Simulation summary

When a Hf atom (in C6H17HfN2O; bonded to O and 2 N, and to 3 O of the surface) of the adsorbed product of the step O-Hf(NEtMe)3* + H2O → O-Hf(NEtMe)2(OH)* + HNEtMe (earlier: Hf(NEtMe)4 binds at O-H and loses NEtMe as HNEtMe) on OH-terminated amorphous HfO2 (6.7 OH nm⁻²) (0.84 nm⁻² coverage) is calculated with HSE06 ΔSCF on r2SCAN+rVV10 geometries (remark: its lab check passed, but had no case like this; one small patch, and a learned potential made the glass; the product may have lower forms; less sure for a transition metal in a compound), the XPS chemical shift of Hf 4f7/2 from the substrate component is -0.59 eV.